Calculated properties

Q: What does r2SCAN+rVV10 give for a single Ru adatom on Co(0001) with Pb in a quarter of its top layer (remark: not checked against measurements; the adatom is metastable, as it's lower once it enters or rearranges the surface; the added element's arrangement is assumed)?
A: The lowest hopping diffusion barrier is 0.940 eV and the E_exch, barrier for swapping with a top-layer atom is 1.151 eV.

Q: What does RPBE give for a single adsorbed sulfur atom on bare (0001)-oriented theta-TaN terminated by its tantalum plane (remark: the same calculation in r2SCAN+rVV10 missed its lab check on barriers)?
A: The lowest hopping diffusion barrier is 0.656 eV.

Q: What does DFT (PBEsol) give for a single Ru adatom on Ta(110) with Ti in a quarter of its top layer (remark: not checked against measurements; the added element's arrangement is assumed)?
A: The lowest hopping diffusion barrier is 0.741 eV.

Q: What does r2SCAN+rVV10 give for a single Mo adatom on Ir(110) (remark: this method missed its lab check on barriers; the program warned about an electronic state; the slab's magnetism may be an artefact)?
A: The lowest hopping diffusion barrier is 0.799 eV, the activation energy for adatom hopping in the second easiest direction is 1.661 eV and the E_exch, barrier for swapping with a top-layer atom is 0.890 eV.

Task: estimate the r2SCAN+rVV10 result for a single W adatom on Cu(100) (remark: this method missed its lab check on barriers; functionals disagree on its spin).
Answer: lowest hopping diffusion barrier 0.665 eV and E_exch, barrier for swapping with a top-layer atom 0.700 eV

Q: What does DFT (PBEsol) give for the Mo monomer on a monolayer of Re strained pseudomorphically to Ru(0001) (remark: not checked against measurements; the added element's arrangement is assumed)?
A: The lowest hopping diffusion barrier is 0.505 eV.

Q: What does DFT (PBEsol) give for a single Co adatom on Cl-terminated Si(111) (one Cl per surface Si atom) (remark: the same calculation in r2SCAN+rVV10 missed its lab check on barriers; the adatom is metastable, as it's lower once it enters or rearranges the surface; it may sink or react before it hops; it lies within the top layers, so is no ordinary adatom)?
A: The lowest hopping diffusion barrier is 1.022 eV.

Task: estimate the r2SCAN+rVV10 result for a single Co adatom on Mo(110) with Al in a quarter of its top layer (remark: not checked against measurements; functionals disagree on its spin; the added element's arrangement is assumed).
Answer: lowest hopping diffusion barrier 0.607 eV